Computed values

compound, system, method, remark, reaction energy of the ligand's uptake [eV]
"fluorinated α-Al2O3(0001), with 15.3 F per nm²", "reaction Al* + CH3CN(g) → Al(CH3CN)* at a top Al atom (originally bonded to 3 O and 3 F), 1.37 nm² cell", rev-vdW-DF2//r²SCAN+rVV10, not checked against measurements; a state may be metastable, 0.87